{"compound": "Sr24CeHf5O36", "space_group": "P-3", "method": "r2SCAN0", "formation energy per atom [eV/atom]": -3.2}
{"compound": "spinel tricobalt tetroxide", "method": "two-component LDA", "positron bulk lifetime τ_b [ps]": 130.1}
{"compound": "Cs3(CO3)Cl", "space_group": "Pnma", "method": "r2SCAN+rVV10", "mass density [g/cm3]": 3.90, "energy above the convex hull of competing phases [meV atom⁻¹]": 72, "E_coh [eV/atom]": 4.44}
{"compound": "BaGaBi2", "space_group": "C2/c", "method": "r2SCAN+rVV10", "mass density [g/cm3]": 7.97, "energy above the convex hull of competing phases [meV atom⁻¹]": 49, "E_coh [eV/atom]": 3.18, "N(E_F) [per eV per atom]": 0.43}